Simulation summary

compound, method, remark, energy of reaction with all species adsorbed separately [eV]
*SiCl2F → *SiCl2 + *F on NiSi2(111) (Si-terminated), rev-vdW-DF2, not checked against measurements, 0.18